DFT results

According to r2SCAN+rVV10 shifted to the HSE06 gap, UGeSe4 in P2/m has a refractive index at long wavelengths of 3.54, an electronic permittivity of 12.5, a refractive index at 589 nm of 3.62, a birefringence at long wavelengths of 1.019, a birefringence at 589 nm of 0.891 and an onset of direct absorption at 1 per μm of 0.97 eV.

At the r2SCAN+U shifted to the HSE06 gap level, BaVF4 in Cmcm shows a refractive index at long wavelengths of 1.57, an electronic permittivity of 2.47, a refractive index at 589 nm of 1.58, a birefringence at long wavelengths of 0.023, a birefringence at 589 nm of 0.024 and a Abbe number of 59.

According to r2SCAN+U+rVV10 shifted to the HSE06 gap, KSn2VF8 in P-1 has a refractive index at long wavelengths of 1.68, an electronic permittivity of 2.83, a refractive index at 589 nm of 1.71, a birefringence at long wavelengths of 0.131, a birefringence at 589 nm of 0.154 and a Abbe number of 31.

According to r2SCAN shifted to the HSE06 gap + spin-orbit coupling, Bi3NbO7 in P-1 has a refractive index at long wavelengths of 2.44, an electronic permittivity of 5.96, a refractive index at 589 nm of 2.57, a birefringence at long wavelengths of 0.048, a birefringence at 589 nm of 0.056 and a Abbe number of 14.

At the r2SCAN+U shifted to the HSE06 gap level, Li2CeVO4 in I-4m2 shows a refractive index at long wavelengths of 2.29, an electronic permittivity of 5.24, a refractive index at 589 nm of 2.96, a birefringence at long wavelengths of 0.129, a birefringence at 589 nm of 0.285 and an onset of direct absorption at 1 per μm of 2.10 eV.

According to r2SCAN shifted to the HSE06 gap, ThCr2Si2-type TlCo2Se2 in I4/mmm has a refractive index at long wavelengths of 3.73, an electronic permittivity of 13.9, a refractive index at 589 nm of 3.87, a birefringence at long wavelengths of 0.288, a birefringence at 589 nm of 0.600 and an onset of direct absorption at 1 per μm of 1.10 eV.

At the r2SCAN shifted to the HSE06 gap level, MgNbRuGa in F-43m shows a refractive index at long wavelengths of 4.90, an electronic permittivity of 24.0, a refractive index at 589 nm of 6.17, an onset of direct absorption at 1 per μm of 1.66 eV, a theoretical onset above band gap of 0.65 eV and an onset of direct absorption at 10 per μm of 1.71 eV.

At the r2SCAN+U shifted to the HSE06 gap level, Zn3CoO4 in Pmn21 shows a refractive index at long wavelengths of 1.97, an electronic permittivity of 3.89, a refractive index at 589 nm of 2.10, a birefringence at long wavelengths of 0.011, a birefringence at 589 nm of 0.014 and an onset of direct absorption at 1 per μm of 2.38 eV.